DFT results

Calculations on the midpoint of the slip by 1/6[11-2] on (111) in a random fcc Cu0.25Au0.75 alloy (without segregation) with RPBE on r2SCAN geometries (remark: not checked against measurements) yield an E_GSF of 85.4 mJ/m². Calculations on the reaction CH2C(O)NC* → CHC(O)NC* + H* on Ru(10-15) with optB88-vdW//rev-vdW-DF2 (remark: not checked against measurements) yield an energy change of the surface reaction, each species adsorbed on its own of 0.34 eV. With CCSD(T)//ωB97X-D3(BJ), we obtain for the gas-phase dissociative ionization e⁻ + LaBr2 → LaBr + Br⁺ + 2 e⁻ (remark: not checked against measurements; a ground state's spin is unsure) a thermochemical threshold at 0 K of 16.15 eV. With r2SCAN-D4/SMD//B3LYP-D4, we obtain for aqueous Si–O hydrolysis (cluster: SiF3-OSi(OH)3, model for: SiO2, reagent: H2O, assisting species: H3PO4) (3 extra explicit H2O, [etchant] = 1 M, associative pathway) (remark: this method missed its lab check; the change with temperature is unreliable) a log10 of the per-bond transition state theory rate in s⁻¹ at 80 °C in 1 M etchant of 5.7 and a log10 of the per-bond transition state theory rate in s⁻¹ at 160 °C in 1 M etchant of 4.9. Calculations on the gas-phase reaction HfCpCl3 + cyclo[NHSiH2NHSiH2] → Hf(cyclo[NSiH2NHSiH2])CpCl2 + HCl (second reactant: a molecular model of a silazane ring of two Si; surface modeled: silicon nitride) with PBE0-D3(BJ)//ωB97X-D3(BJ) (remark: not checked against measurements; the saddle lies below the separated products; a structure keeps a stray imaginary mode; a lower saddle may exist) yield a ΔH‡ (298 K, singlet path, vs. separated reactants) of 39.7 kJ mol⁻¹. With r2SCAN ΔSCF on r2SCAN+rVV10 geometries, we obtain for an N atom (in C6H20AlN3; bonded to H, 2 C and Al) of reacted Al(NMe2)3 (turned into C6H20AlN3 (with H2 from the slab, on O)) on OH-terminated amorphous SiO2 (4.1 OH nm⁻²) (coverage 0.69 × 10¹⁴ cm⁻²) (remark: its lab check passed, but had no case like this; one small patch, and a learned potential made the glass; the surface is metastable, as it has a lower form; other products may be lower) a BE(N 1s) relative to E_vac of the surface prior to adsorption (single-line experimental calibration) of 406.71 eV. Calculations on H2 adsorbed on a full inhibitor layer of butylphosphonic acid (bound by BuPO3H2 + OH* → PC4H10O3* + H2O; 4.7 per nm²) on amorphous Ta2O5 surface with an OH density of 4.7 nm⁻² (in-plane cell area 1.27 nm², pressure of the gas 10 Pa) with transition-state theory on rev-vdW-DF2//r2SCAN+rVV10 (remark: r2SCAN+rVV10 missed its lab check on layers' densities and losses; one patch of a glass that a learned potential made; the reference surface relaxed to a lower form; the slab has a lower form) yield a log10(equilibrium coverage) of the molecularly adsorbed species at 250 °C, as a fraction of sites and with reactions neglected of -7.7. Calculations on the gas-phase reaction SiH3(NMe2) + HF → SiH2F(NMe2) + H2 with transition-state theory on r2SCAN-D4//PBE0-D3(BJ) (remark: not checked against measurements; the barrier from the reactants' complex may be much higher) yield a log10 of the rate per molecule in s⁻¹ at a co-reactant partial pressure of 100 Pa and 200 °C of -6.7, a log10 of the rate per molecule in s⁻¹ at a co-reactant partial pressure of 100 Pa and 300 °C of -5.1 and a log10 of the rate per molecule in s⁻¹ at a co-reactant partial pressure of 100 Pa and 400 °C of -3.9.